[r2SCAN meta-GGA] ordered Ta0.25Nb0.75N [Cm, monoclinic]: electron band mass = 0.50 m0
[r2SCAN meta-GGA] Pb5GeTe6 [C2/m, monoclinic] (remark: doubtful): electron band mass = 0.15 m0